Computed values

At the scalar-relativistic r2SCAN level, the cadmium–bismuth neutral-atom pair in isolation (lowest electronic state found, positive if the Bi end is positive) shows a dipole moment μ at an interatomic distance of 1.5 Å of -0.39 D, a dipole moment μ at an interatomic distance of 1.6 Å of -0.75 D, a dipole moment μ at an interatomic distance of 1.8 Å of -1.37 D, a dipole moment μ at an interatomic distance of 2 Å of -1.89 D, a dipole moment μ at an interatomic distance of 2.2 Å of -2.31 D and a dipole moment μ at an interatomic distance of 2.4 Å of -2.64 D. At the ωB97M-V without VV10//ωB97X-D3(BJ) level, gaseous HfCl3(NCO) (name: trichloro(isocyanato)hafnium) shows a μ of 0.33 D. According to ωB97M-V without VV10//ωB97X-D3(BJ), gaseous MoCl3(NCMe) (name: (acetonitrile)trichloromolybdenum) has a μ of 9.89 D. According to ωB97M-V without VV10//ωB97X-D3(BJ), gaseous SH (name: sulfanyl radical) has a μ of 0.75 D. According to ωB97M-V without VV10//ωB97X-D3(BJ), gaseous TiMeCl (name: chloro(methyl)titanium) has a μ of 3.24 D. At the ωB97X-D3(BJ) level, gaseous Ru(C2H5)I(CO)4 shows a dipole moment μ of 3.76 D. According to rev-vdW-DF2, gaseous AlC8H20NO, the monomer of Al2(C6H14NO)2(Me)4 (C6H14NO has SMILES CNCC(C)(C)C[O-]) (from the crystal with space group P21/c, 2 formula units per primitive cell) has a dipole moment μ of 5.05 D. At the scalar-relativistic r2SCAN level, an isolated pair of neutral Se and Bi atoms (lowest electronic state found, positive if the Bi end is positive) shows a dipole moment μ at an interatomic distance of 1.4 Å of -0.68 D, a dipole moment μ at an interatomic distance of 1.5 Å of -0.53 D, a dipole moment μ at an interatomic distance of 1.6 Å of -0.31 D, a dipole moment μ at an interatomic distance of 1.8 Å of 0.32 D, a dipole moment μ at an interatomic distance of 2 Å of 1.07 D and a dipole moment μ at an interatomic distance of 2.2 Å of 1.82 D. According to ωB97X-D3(BJ), gaseous RhH(C2H4)(CH3O)Cp has a dipole moment μ of 3.35 D. According to ωB97M-V without VV10//ωB97X-D3(BJ), gaseous SbClBr (name: bromochloroantimony) has a μ of 2.34 D. According to scalar-relativistic r2SCAN, an isolated pair of neutral Mg and V atoms (lowest electronic state found, positive if the V end is positive) has a dipole moment μ at an interatomic distance of 1.6 Å of 1.51 D, a dipole moment μ at an interatomic distance of 1.8 Å of 1.99 D, a dipole moment μ at an interatomic distance of 2 Å of 1.99 D, a dipole moment μ at an interatomic distance of 2.2 Å of 0.72 D, a dipole moment μ at an interatomic distance of 2.4 Å of 0.80 D and a dipole moment μ at an interatomic distance of 2.6 Å of 0.84 D. At the scalar-relativistic r2SCAN level, the argon–molybdenum neutral-atom pair in isolation (lowest electronic state found, positive if the Mo end is positive) shows a dipole moment μ at an interatomic distance of 0.6 Å of 2.96 D, a dipole moment μ at an interatomic distance of 0.7 Å of 3.98 D, a dipole moment μ at an interatomic distance of 0.8 Å of 2.59 D, a dipole moment μ at an interatomic distance of 0.9 Å of 1.96 D, a dipole moment μ at an interatomic distance of 1 Å of 1.28 D and a dipole moment μ at an interatomic distance of 1.1 Å of 0.45 D.